First-principles data

Within ωB97M(2)//PBE0-D3(BJ), the gas-phase reaction WCl5(SH) → WCl5 + SH (remark: not checked against measurements; spin-orbit coupling is treated only roughly) is found to have a bond dissociation enthalpy at 298 K of 144.5 kJ/mol.